First-principles data

Formula  System  Theory  Remark  Solution energy referenced to bulk Tl [eV]  Solution energy relative to a free thallium atom [eV]
extra Tl atom in organosilicate glass (SiCOH), CH₂ bridge fraction 25%  charge state +1, EF at midgap, averaged over the lowest-energy site of each cell  r2SCAN  not checked against measurements; the glass is a bond-switching model  0.66  -1.42